HSE06 gives substitutional F in 2H-silicon (1 in 36) (remark: doubtful) a M_tot per cell of 0.251 μ_B and a largest local magnetic moment (spin contribution) of 0.025 μ_B.

r2SCAN predicts that Cu substituting for Pd in BaPdCl4 in Pbcn (1 in 4) has a M_tot per cell of 1 μ_B and a largest local magnetic moment (spin contribution) of 0.557 μ_B.

r2SCAN gives a neutral Br vacancy (site 3 of 3) in Li3Tl2Br5 in C2/m (30-atom cell) a M_tot per cell of 1 μ_B and a largest local magnetic moment (spin contribution) of 0.164 μ_B.

optB86b-vdW gives Sb replacing Cr in Cu3Au-type Pt3Cr (1 in 8) (remark: doubtful) a M_tot per cell of 19.8 μ_B.

LDA predicts that Pb replacing Na (site 3 of 3) in InNa3Cl6 in R3 (1 in 9) has a M_tot per cell of 0.996 μ_B and a largest local magnetic moment (spin contribution) of 0.258 μ_B.

PBEsol predicts that Ba replacing Y in hexagonal yttrium oxide in P-3m1 (1 in 18) has a M_tot per cell of 0.925 μ_B and a largest local magnetic moment (spin contribution) of 0.083 μ_B.

LDA gives a neutral In vacancy (site 2 of 3) in ordered In0.5Al0.5N in Cm (32-atom cell) a M_tot per cell of 3 μ_B and a largest local magnetic moment (spin contribution) of 0.791 μ_B.

r2SCAN predicts that Te replacing Br in Cs2AgBiBr6 (cesium silver bismuth bromide) in I4/mmm (1 in 18) has a M_tot per cell of 1 μ_B and a largest local magnetic moment (spin contribution) of 0.448 μ_B.

r2SCANh predicts that Ni substituting for Pd in L12 Pd3Sn in Pm-3m (4.17% Ni) (remark: doubtful) has a M_tot per cell of 0.249 μ_B and a largest local magnetic moment (spin contribution) of 0.158 μ_B.

PBEsol predicts that Se replacing S in CrKS2O8 in P-3 (1 in 6) has a M_tot per cell of 9 μ_B and a largest local magnetic moment (spin contribution) of 2.479 μ_B.

LDA+U gives Cr replacing Ni in trirutile nickel tantalate (25% Cr) (remark: doubtful: the moment doesn't fit the electron count, so bands are partly filled on this k-mesh) a M_tot per cell of 9.215 μ_B and a largest local magnetic moment (spin contribution) of 3.147 μ_B.

HSEsol predicts that Bi replacing Te (site 2 of 3) in ordered Cd0.5Zn0.5Se0.25Te0.75 in P3m1 (1 in 12) (remark: doubtful) has a M_tot per cell of 0.000 μ_B and a largest local magnetic moment (spin contribution) of 0.000 μ_B.

r2SCAN predicts that Hf replacing Ni in NiO (nickel oxide) in R-3m (1 in 14) (remark: doubtful: the moment doesn't fit the electron count, so bands are partly filled on this k-mesh) has a M_tot per cell of 1.438 μ_B and a largest local magnetic moment (spin contribution) of 1.530 μ_B.

HSE06 gives Si replacing Al (11-fold site) in Al4Pt2Cr in C2/m (1 in 24) (remark: doubtful) a M_tot per cell of 0.076 μ_B.

MGGAC gives neutral interstitial Cs in MnNaCs2H6 in P-3m1 (60-atom cell) (remark: doubtful: the moment doesn't fit the electron count, so bands are partly filled on this k-mesh) a M_tot per cell of 14.73 μ_B and a largest local magnetic moment (spin contribution) of 3.829 μ_B.

r2SCAN gives Br substituting for S (site 6 of 7) in a sheet of Hf5S7Se3 (1 in 14) (remark: doubtful) a M_tot per cell of 0.333 μ_B and a largest local magnetic moment (spin contribution) of 0.043 μ_B.

PBEsol predicts that Ga replacing Ge in ordered Ge0.5Si2Sn0.5C2 in I-4 (1 in 4) (remark: doubtful: the moment doesn't fit the electron count, so bands are partly filled on this k-mesh) has a M_tot per cell of 0.821 μ_B and a largest local magnetic moment (spin contribution) of 0.083 μ_B.

rSCAN predicts that a neutral S vacancy in BaS in R-3m (under +0.8% of biaxial strain in the (111) plane, 32-atom cell) (remark: doubtful: the moment doesn't fit the electron count, so bands are partly filled on this k-mesh) has a M_tot per cell of 0.750 μ_B and a largest local magnetic moment (spin contribution) of 0.015 μ_B.

r2SCAN gives Mo substituting for Cr in CrAuSe4 in P2/m (1 in 4) a M_tot per cell of 0.001 μ_B and a largest local magnetic moment (spin contribution) of 3.047 μ_B.

r2SCAN gives Ir substituting for Co in ZrCo4Au in F-43m (1 in 16) (remark: doubtful) a M_tot per cell of 23.06 μ_B.

PBEsol gives Ag replacing Zn in 2H-zinc sulfide (1 in 18) (remark: doubtful) a M_tot per cell of 0.250 μ_B and a largest local magnetic moment (spin contribution) of 0.044 μ_B.

PBEsol predicts that a neutral Ta vacancy in InTaO4 in Cmmm (24-atom cell) has a M_tot per cell of 5 μ_B and a largest local magnetic moment (spin contribution) of 0.910 μ_B.

PBEsol gives As replacing Sn (2-fold site) in Sn2CaO4 in Imma (8.33% As) a M_tot per cell of 1 μ_B and a largest local magnetic moment (spin contribution) of 0.196 μ_B.

PBEsol predicts that Fe replacing Cu in chalcopyrite copper indium diselenide in I-42d (25% Fe) has a M_tot per cell of 3.042 μ_B and a largest local magnetic moment (spin contribution) of 2.695 μ_B.

PBEsol+D3 gives a neutral La vacancy in CuLaO3 in P2_1/c (40-atom cell) a M_tot per cell of 2.999 μ_B and a largest local magnetic moment (spin contribution) of 0.516 μ_B.

LDA predicts that Fe replacing Se (site 1 of 2) in ε-indium monoselenide (25% Fe) (remark: doubtful: the moment doesn't fit the electron count, so bands are partly filled on this k-mesh) has a M_tot per cell of 2.51 μ_B and a largest local magnetic moment (spin contribution) of 2.484 μ_B.

rVV10 gives Se substituting for Br in RhTe6Br3 in R-3c (1 in 12) (remark: doubtful) a M_tot per cell of 0.499 μ_B and a largest local magnetic moment (spin contribution) of 0.084 μ_B.

LDA gives a neutral Sb vacancy (site 2 of 2) in Ga6P3AsSb2 in P3m1 (36-atom cell) (remark: doubtful) a M_tot per cell of 0.000 μ_B and a largest local magnetic moment (spin contribution) of 0.000 μ_B.

EV93 predicts that Hf replacing Lu in LuAG (LuAG) (1 in 12) has a M_tot per cell of 0.995 μ_B and a largest local magnetic moment (spin contribution) of 0.564 μ_B.

mBEEF predicts that W substituting for In in CuInTe2 in I-42d (25% W) has a M_tot per cell of 1.083 μ_B and a largest local magnetic moment (spin contribution) of 0.841 μ_B.

PBEsol gives a neutral Cu interstitial in SrPtH4 in Immm (36-atom cell) (remark: doubtful) a M_tot per cell of 0.008 μ_B and a largest local magnetic moment (spin contribution) of 0.000 μ_B.

r2SCAN predicts that Si substituting for N (next to 3 Ga and 3 In) in ScInGaN3 in P-3m1 (1 in 24) (remark: doubtful) has a M_tot per cell of 0.375 μ_B and a largest local magnetic moment (spin contribution) of 0.079 μ_B.